* SnSi5C6 (P3m1), neutral C interstitial, 36-atom cell: PBEsol net spin magnetic moment per cell 2 Bohr magnetons, maximum local spin moment 0.348 Bohr magnetons
* Bi4SeTe5, neutral tellurium monovacancy (V_{Te}) (site 2 of 3) in a sheet, vs. pure elements, 20 atoms/cell: PET-OMat-S (machine-learned potential) formation energy E_f 1.38 eV
* Ga6NaK3 (#107): PET-MAD-S 1.6 (machine-learned potential) (remark: doubtful: the cell and its end members may not have kept one structure) alloy formation enthalpy from the I4/mmm parent compounds K2Ga3 and Na2Ga3 14.05 meV per atom
* BaLi4N2(110) surface (#141), film thickness 4.1 Å: PBE+D4 (remark: doubtful: the gap is so narrow that the bands may be crossed or inverted) computed smallest valence-to-conduction band gap at the same k-point 0.066 eV
* Zn3CdS4 (#38): r2SCAN+D3(BJ) highest Gamma-point phonon wavenumber of the calculated cell 356.7 1/cm
* MoZrLi2O6 (#146), cobalt-for-lithium substitution (Co_{Li}) (3-fold site), sublattice concentration 1/8: PBE net spin magnetic moment per cell 2 Bohr magnetons, maximum local spin moment 2.290 Bohr magnetons
* Al2PAs (P-4m2), (100) surface, 9.9 Å film: HSE06 electron affinity χ 4.43 eV
* Zr3HfCa4Te12 (#2): PET-MAD-S 1.6 (machine-learned potential) volume per atom 31.2 A^3/atom
* 4H-SiC(10-10) surface (#186), slab thickness 8.0 Å, H-passivated: PBEsol ionization potential 5.01 eV
* VF4 (#14), 2D slab, 2-layer: LDA maximum local spin moment 1.068 Bohr magnetons
* Cs2GeCS(11-20) surface (#187), film thickness 7.1 Å: PBE (remark: doubtful: the cells may differ in a second way, such as a distortion that only some of them made, so their differences needn't come from the stated change) DOS near EF (about ±0.2 eV) 0.853 states/eV per atom
* SnCd2S2Se (#107), aluminum-for-tin substitution (Al_{Sn}), sublattice concentration 1/5: PBEsol a 3.915 Å, unit-cell parameter c 16.80 Å, average of the 6 shortest interatomic distances from the doping site 2.505 Å, lattice volume change on a per-atom basis -1.589 %
* GaLiS2(11-20) surface (#160), film thickness 7.2 Å: PBE electron affinity χ 3.42 eV
* Pb2SSe(11-20) surface (#166), film thickness 6.4 Å: PBEsol E_surf 0.61 J/m2
* AlCuPt (#46): RPBE DOS near EF (about ±0.2 eV) 0.234 states/eV per atom
* AlGaYN3 (#9): PBE harmonic average of the effective mass of holes over crystal directions 1.284 m₀, modulus of rigidity (Hill average) 66.30 GPa, modulus of elasticity (Hill average) 174.0 GPa
* As2Se3, neutral Se-on-As antisite (6-fold site) in a sheet, 30-atom cell, Se-rich: PW91 (remark: doubtful: it includes the strain energy of another functional's geometry) formation energy E_f 1.18 eV
* InSc3N4 (#139), carbon-for-nitrogen substitution (C_{N}) (next to 2 In and 4 Sc), 6.25% C-doped: r2SCAN a 4.545 Å, unit-cell parameter c 9.197 Å, average of the 6 shortest interatomic distances from the doping site 2.289 Å, lattice volume change on a per-atom basis 0.698 %
* Li3PSe4 (I-42m), (100) surface, 14.9 Å film: HSE06 computed smallest valence-to-conduction band gap at the same k-point 2.320 eV
* GaInSe2 (#156), 2D slab, layer number N = 1: LDA (remark: doubtful) electron affinity χ 4.55 eV
* WHfN2 (#164): PBEsol ΔHf -0.97 eV per atom
* Na2KSbS4(001) surface (#121), film thickness 7.8 Å: r2SCAN electron affinity χ 3.64 eV
* Al2Sc2YN5(100) surface (#12), film thickness 13.8 Å: PBE computed band-gap energy 0.48 eV
* breithauptite (NiSb), neutral antimony monovacancy (V_{Sb}), 48-atom supercell: LDA DOS near EF (about ±0.4 eV) 0.622 states/eV per atom